Simulation summary

formula & symmetry & theory & heat of formation [eV/atom] \\
\hline
SrTiPd2 & P4/mmm & r²SCAN & -0.48 \\
Ca2MnTaO6 & No. 2 & r²SCAN+U & -3.07 \\
Ir2CrGa & No. 123 & r²SCAN & -0.37 \\
Nb4AuC2S & No. 187 & r²SCAN & -0.72 \\